Simulation summary

| Formula | Symmetry | Functional | r2SCAN+SOC band gap [eV] |
|---|---|---|---|
| O2ScTeY | P21/m, monoclinic | r²SCAN + spin-orbit coupling | 1.54 |